Calculated properties

crystal & symmetry & method & modulus of rigidity [GPa] & Young's modulus of elasticity [GPa] \\
\hline
AlPoI & P2₁/c & r2SCAN+rVV10 & 9 & 23 \\
Sc₃Co₄Al₈ & Fm-3m & DFT (r2SCAN) & 90 & 217 \\
GeF2 & Pnma & r2SCAN+D4 & 13 & 31 \\
W₇Mn₂Pt₃ & P4/mmm & DFT (r2SCAN) & 110 & 290 \\